DFT results

We ran r2SCAN+rVV10 on In₂Se₃ in No. 9 and found that its elastic stiffness constant C46 is -6.9 GPa.
We ran r2SCAN meta-GGA on Sm₃Si₆N₁₁ in No. 100 and found that its elastic stiffness constant C11 is 297 GPa, its elastic stiffness constant C12 is 136 GPa, its elastic stiffness constant C13 is 65.3 GPa, its elastic stiffness constant C33 is 311 GPa, its elastic stiffness constant C44 is 94.8 GPa and its elastic stiffness constant C66 is 146 GPa.
We ran r2SCAN+rVV10 on K2ZnTe2 in Ibam and found that its elastic stiffness constant C44 is 4.5 GPa, its elastic stiffness constant C55 is 9.9 GPa and its elastic stiffness constant C66 is 7.1 GPa.
When Ca₃MoO₆ in No. 12 is calculated with r2SCAN meta-GGA, the elastic stiffness constant C44 is 85.5 GPa, the elastic stiffness constant C55 is 64.0 GPa, the elastic stiffness constant C66 is 20.9 GPa, the elastic stiffness constant C15 is -1.3 GPa, the elastic stiffness constant C25 is -10.9 GPa and the elastic stiffness constant C35 is -29.2 GPa.
When Ca₂BiMnO₆ in No. 36 is calculated with r2SCAN+U, the elastic stiffness constant C44 is 36.6 GPa, the elastic stiffness constant C55 is 33.2 GPa and the elastic stiffness constant C66 is 15.3 GPa.
We ran r2SCAN meta-GGA on LiNd₂HO₃ in No. 71 and found that its elastic stiffness constant C44 is 101 GPa, its elastic stiffness constant C55 is 79.8 GPa and its elastic stiffness constant C66 is 81.2 GPa.
When BaNiGa in No. 12 is calculated with r2SCAN+rVV10, the elastic stiffness constant C44 is 4.3 GPa, the elastic stiffness constant C55 is 10.2 GPa, the elastic stiffness constant C66 is 3.8 GPa, the elastic stiffness constant C15 is -3.6 GPa, the elastic stiffness constant C25 is 1.5 GPa and the elastic stiffness constant C35 is 0.0 GPa.
When Y₅CoSb₂ in No. 62 is calculated with r2SCAN+rVV10, the elastic stiffness constant C11 is 109 GPa, the elastic stiffness constant C12 is 47.8 GPa, the elastic stiffness constant C13 is 32.7 GPa, the elastic stiffness constant C22 is 110 GPa, the elastic stiffness constant C23 is 50.9 GPa and the elastic stiffness constant C33 is 99.2 GPa.
When BiCu2O2(AsO4) in Pnma is calculated with r2SCAN meta-GGA, the elastic stiffness constant C11 is 104 GPa, the elastic stiffness constant C12 is 44.3 GPa, the elastic stiffness constant C13 is 57.4 GPa, the elastic stiffness constant C22 is 256 GPa, the elastic stiffness constant C23 is 61.7 GPa and the elastic stiffness constant C33 is 84.9 GPa.
When Ti₃Mo₂Ir in No. 65 is calculated with r2SCAN meta-GGA, the elastic stiffness constant C44 is 63.3 GPa, the elastic stiffness constant C55 is 45.0 GPa and the elastic stiffness constant C66 is 92.4 GPa.
We ran r2SCAN meta-GGA on CoNb4S8 in P63/mmc and found that its elastic stiffness constant C11 is 208 GPa, its elastic stiffness constant C12 is 57.2 GPa, its elastic stiffness constant C13 is 22.5 GPa, its elastic stiffness constant C33 is 111 GPa and its elastic stiffness constant C44 is 42.6 GPa.
We ran r2SCAN+rVV10 on LiBC₂O₄F₂·2H₂O in No. 14 and found that its elastic stiffness constant C44 is 13.7 GPa, its elastic stiffness constant C55 is 8.0 GPa, its elastic stiffness constant C66 is 10.9 GPa, its elastic stiffness constant C15 is 3.9 GPa, its elastic stiffness constant C25 is 5.5 GPa and its elastic stiffness constant C35 is -4.3 GPa.
We ran r2SCAN meta-GGA on BiMgGa₂O₆ in No. 15 and found that its elastic stiffness constant C46 is 13.7 GPa.
When Rh₂SiAs in No. 26 is calculated with r2SCAN meta-GGA, the elastic stiffness constant C44 is 103 GPa, the elastic stiffness constant C55 is 92.5 GPa and the elastic stiffness constant C66 is 99.1 GPa.
We ran r2SCAN meta-GGA on RuIrP in No. 216 and found that its elastic stiffness constant C11 is 540 GPa, its elastic stiffness constant C12 is 154 GPa and its elastic stiffness constant C44 is 45.2 GPa.
When BaBi₂Al₄O₁₂ in No. 87 is calculated with r2SCAN meta-GGA, the elastic stiffness constant C11 is 186 GPa, the elastic stiffness constant C12 is 136 GPa, the elastic stiffness constant C13 is 85.8 GPa, the elastic stiffness constant C33 is 329 GPa, the elastic stiffness constant C44 is 84.9 GPa and the elastic stiffness constant C66 is 68.2 GPa.
When Y₂O₂(CN₂) in No. 194 is calculated with r2SCAN meta-GGA, the elastic stiffness constant C11 is 193 GPa, the elastic stiffness constant C12 is 92.4 GPa, the elastic stiffness constant C13 is 88.3 GPa, the elastic stiffness constant C33 is 248 GPa and the elastic stiffness constant C44 is 8.8 GPa.
We ran r2SCAN meta-GGA on marrite (AgPbAsS₃) and found that its elastic stiffness constant C44 is 22.5 GPa, its elastic stiffness constant C55 is 10.2 GPa, its elastic stiffness constant C66 is 10.8 GPa, its elastic stiffness constant C15 is -7.6 GPa, its elastic stiffness constant C25 is -2.9 GPa and its elastic stiffness constant C35 is -6.7 GPa.
When K₄RuO₄ in No. 87 is calculated with r2SCAN meta-GGA, the elastic stiffness constant C16 is -8.5 GPa.
We ran r2SCAN meta-GGA on La₂Zn₄GaSi₃ in No. 115 and found that its elastic stiffness constant C11 is 130 GPa, its elastic stiffness constant C12 is 56.6 GPa, its elastic stiffness constant C13 is 62.9 GPa, its elastic stiffness constant C33 is 149 GPa, its elastic stiffness constant C44 is 65.9 GPa and its elastic stiffness constant C66 is 49.4 GPa.
When Cs₂NaAsO₄ in No. 11 is calculated with r2SCAN meta-GGA, the elastic stiffness constant C44 is 16.9 GPa, the elastic stiffness constant C55 is 21.2 GPa, the elastic stiffness constant C66 is 7.6 GPa, the elastic stiffness constant C15 is -0.3 GPa, the elastic stiffness constant C25 is 1.8 GPa and the elastic stiffness constant C35 is 3.8 GPa.
When SrRhAl₄Si₂ in No. 123 is calculated with r2SCAN meta-GGA, the elastic stiffness constant C11 is 169 GPa, the elastic stiffness constant C12 is 55.2 GPa, the elastic stiffness constant C13 is 61.3 GPa, the elastic stiffness constant C33 is 165 GPa, the elastic stiffness constant C44 is 66.0 GPa and the elastic stiffness constant C66 is 58.0 GPa.
When HfS in P63/mmc is calculated with r2SCAN meta-GGA, the elastic stiffness constant C11 is 242 GPa, the elastic stiffness constant C12 is 127 GPa, the elastic stiffness constant C13 is 96.2 GPa, the elastic stiffness constant C33 is 305 GPa and the elastic stiffness constant C44 is 162 GPa.
We ran r2SCAN meta-GGA on LaGa₂ in No. 191 and found that its elastic stiffness constant C11 is 167 GPa, its elastic stiffness constant C12 is 39.0 GPa, its elastic stiffness constant C13 is 34.8 GPa, its elastic stiffness constant C33 is 116 GPa and its elastic stiffness constant C44 is 56.8 GPa.
When Ga₃SiCN₃ in No. 6 is calculated with r2SCAN meta-GGA, the elastic stiffness constant C44 is 132 GPa, the elastic stiffness constant C55 is 113 GPa, the elastic stiffness constant C66 is 112 GPa, the elastic stiffness constant C15 is 2.6 GPa, the elastic stiffness constant C25 is 1.9 GPa and the elastic stiffness constant C35 is -2.9 GPa.
When Sr₄LaO(BO₃)₃ in No. 8 is calculated with r2SCAN meta-GGA, the elastic stiffness constant C11 is 142 GPa, the elastic stiffness constant C12 is 65.7 GPa, the elastic stiffness constant C13 is 75.1 GPa, the elastic stiffness constant C22 is 136 GPa, the elastic stiffness constant C23 is 64.4 GPa and the elastic stiffness constant C33 is 138 GPa.
We ran r2SCAN+rVV10 on Sc₃Sb₂Te in No. 71 and found that its elastic stiffness constant C44 is 31.2 GPa, its elastic stiffness constant C55 is 71.5 GPa and its elastic stiffness constant C66 is 31.1 GPa.
When Y₂Ni₁₂P₇ in No. 174 is calculated with r2SCAN meta-GGA, the elastic stiffness constant C11 is 306 GPa, the elastic stiffness constant C12 is 143 GPa, the elastic stiffness constant C13 is 123 GPa, the elastic stiffness constant C33 is 278 GPa and the elastic stiffness constant C44 is 73.9 GPa.
We ran r2SCAN meta-GGA on Bi₂Al₄O₉ in No. 55 and found that its elastic stiffness constant C44 is 89.1 GPa, its elastic stiffness constant C55 is 64.3 GPa and its elastic stiffness constant C66 is 105 GPa.
We ran r2SCAN meta-GGA on TaMo₂ in No. 123 and found that its elastic stiffness constant C11 is 447 GPa, its elastic stiffness constant C12 is 159 GPa, its elastic stiffness constant C13 is 155 GPa, its elastic stiffness constant C33 is 444 GPa, its elastic stiffness constant C44 is 87.4 GPa and its elastic stiffness constant C66 is 85.9 GPa.
When GeAsTe₃ in No. 11 is calculated with r2SCAN+rVV10, the elastic stiffness constant C44 is 17.1 GPa, the elastic stiffness constant C55 is 15.1 GPa, the elastic stiffness constant C66 is 10.0 GPa, the elastic stiffness constant C15 is -0.7 GPa, the elastic stiffness constant C25 is -3.3 GPa and the elastic stiffness constant C35 is 8.6 GPa.
When LaAu₅S₄ in No. 2 is calculated with r2SCAN meta-GGA, the elastic stiffness constant C45 is 2.3 GPa, the elastic stiffness constant C46 is 0.6 GPa and the elastic stiffness constant C56 is -9.0 GPa.